First-principles data

[PBE+D3(BJ)] Ta₃MoSe₈ (#1) (remark: doubtful): D(E) averaged from about 0.4 eV below to about 0.4 eV above EF = 0.565 states/eV per atom
[PBEsol] CoFe (Pm-3m): magnetic moment per atom = 2.21 μ_B/atom; vs experiment: saturation moment per atom 2.35 μB (CsCl type (B2), atomically ordered)
[PBE] ordered TiTa₀.₅Nb₀.₅C₂ (#10), neutral Ti vacancy (site 2 of 2), supercell of 32 atoms: D(E) averaged from about 0.4 eV below to about 0.4 eV above EF = 0.273 states/eV per atom
[SCAN] Ba₂SnPbO₆ (#87): calculated Eg = 0.47 eV